{"formula": "tetragonal P42/nmc HfO2 with Al and Mo substituting 12.5% and 6.25% of the cations, respectively", "case": "zero stress, one Hf26Al4Mo2O64 special quasirandom structure (SQS)", "xc": "HSE06 on r2SCAN+rVV10 geometries", "remark": "not checked against measurements; the tetragonal cell is distorted, and is tetragonal only on average", "calculated band gap (counting any defect levels) [eV]": 3.45}
{"formula": "a free-standing (101) film of 8 cation layers cut from polar orthorhombic (Pca21) ZrO2", "case": "polar axis c, at -1.5% biaxial strain, with 1 × (OH⁻ added on the positive face and H⁺ added on the negative face) per 36 Å² cell", "xc": "HSE06 on r2SCAN+rVV10 geometries", "remark": "not checked against measurements; the bare film is only metastable", "energy change from the bare film (per pair of charges put on the faces, taking up H2O, negative if favorable) [eV]": -3.141}
{"formula": "hydroxylated anatase TiO2(001) at a terminal OH coverage of 4.7 nm⁻²", "case": "surface O atom (bonded to H and Ti, and to Al of the adsorbate; donating an H bond to O; level with the adsorbate-free surface's top heavy atom) beside the adsorbed product of the step O-H* + AlCl3 → O-AlCl2* + HCl, adsorbate coverage of 0.78 per nm²", "xc": "r2SCAN on r2SCAN+rVV10 geometries", "remark": "the real surface's full reconstruction is left out; the product may have lower forms", "Bader charge of O (ground state) [e]": -1.42, "Bader charge of O (with the core hole, counting its charge) [e]": -0.89}
{"formula": "PH3 adsorbed on Cl-terminated Ge(111), with one Cl on each top Ge atom", "case": "undissociated, 0.80 molecules/nm²", "xc": "HSE06-D3//r2SCAN+rVV10", "remark": "not checked against measurements", "adsorption energy (negative if bound) [eV]": -0.17}